Q: What does r2SCAN meta-GGA give for YSc₃Pd₈Sn₄ [R-3m]?
A: The colour CIELAB (L*) is 72, the colour CIELAB (a*) is 6, the colour CIELAB (b*) is 12 and the colour CIELAB (C*) is 14.

Task: estimate the r2SCAN meta-GGA result for Mg2Ni2PtZn5 [P4/mbm].
Answer: colour CIELAB (L*) 80, colour CIELAB (a*) 3, colour CIELAB (b*) 3 and colour CIELAB (C*) 4

Q: What does r2SCAN meta-GGA give for Sc₃Mg₂Pd₂ [C2/m]?
A: The colour CIELAB (L*) is 79, the colour CIELAB (a*) is -1, the colour CIELAB (b*) is 7 and the colour CIELAB (C*) is 7.

Q: What does r2SCAN meta-GGA give for MgIrIn [Fddd]?
A: The colour CIELAB (L*) is 69, the colour CIELAB (a*) is 1, the colour CIELAB (b*) is 1 and the colour CIELAB (C*) is 1.

Task: estimate the r2SCAN meta-GGA result for Ti₄ZnGaN₂ [P-6m2].
Answer: colour CIELAB (L*) 77, colour CIELAB (a*) -3, colour CIELAB (b*) 0.00 and colour CIELAB (C*) 3

Q: What does r2SCAN meta-GGA give for Ca3Rh4Ge4 [I-43m]?
A: The colour CIELAB (L*) is 72, the colour CIELAB (a*) is 2, the colour CIELAB (b*) is -3 and the colour CIELAB (C*) is 3.

Task: estimate the r2SCAN meta-GGA result for PdCu₄Al₅ [P4/mmm].
Answer: colour CIELAB (L*) 87, colour CIELAB (a*) -2, colour CIELAB (b*) 2 and colour CIELAB (C*) 3

Task: estimate the r2SCAN meta-GGA result for Mg5Ni6Si [Immm].
Answer: colour CIELAB (L*) 76, colour CIELAB (a*) 5, colour CIELAB (b*) 3 and colour CIELAB (C*) 6